compound & system & method & remark & result \\
\hline
hydroxylated α-cristobalite SiO$_{2}$(101) with 4.9 single silanols per nm² & reaction O-Fe(C5H5)* + N2H4 → O-Fe(NHNH2)* + CpH (co-reactant's ligand exchange; following O-H* + FeCp2 → O-Fe(C5H5)* + CpH; the grafted Fe is bonded to one O and one OH of the surface), 1.63 nm² supercell & transition-state theory on RPBE//r2SCAN+rVV10 & r2SCAN+rVV10 missed its lab check on barriers; a lower path may exist & log10 of the rate coefficient in s⁻¹ for crossing the barrier out of the adsorbed state at 400 °C 2.7 \\
hydrogen-terminated germanium (111) with one Ge-H bond per top-layer atom & etch step (*Ge)SiH(OH)2 → *GeH + Si(OH)2(g) (Si(OH)2 leaving), cell area 1.25 nm² & transition-state theory on RPBE//r2SCAN+rVV10 & r2SCAN+rVV10 missed its lab check on barriers; the group first parts from its back bond & base-10 logarithm of the rate constant k (s⁻¹) for crossing the activation barrier at 25 °C -17.5; base-10 logarithm of the rate constant k (s⁻¹) for crossing the activation barrier at 250 °C -4.4; base-10 logarithm of the rate constant k (s⁻¹) for crossing the activation barrier at 600 °C 2.6 \\
β-Si3N4(0001) with 6.0 NH2 and 6.0 NH per nm² & reaction N-H* + SiH2Me2 → N-SiHMe2* + H2 (first ligand exchange), 1.50 nm² cell & transition-state theory on HSE06-D3(BJ)//r2SCAN+rVV10 with a CCSD(T) cluster correction & r2SCAN+rVV10 missed its lab check on barriers & common logarithm of the rate coefficient in s⁻¹ for reaction from the adsorbed state at T = 300 °C -1.5; common logarithm of the rate coefficient in s⁻¹ for reaction from the adsorbed state at T = 400 °C 0.5 \\